Computed values

aminated monoclinic HfO2(001), with 3.8 bridging NH2 and 3.8 bridging OH per nm², N atom (bonded to 2 C, and to Hf of the surface) of intact adsorbed pyridine, coverage 0.95 per nm²
functional: PBEsol ΔSCF on r2SCAN+rVV10 geometries
remark: not checked against measurements; the surface is metastable, as it has a lower form
core-level N 1s binding-energy shift relative to N bonded to 2 C in gaseous pyridine: -0.19 eV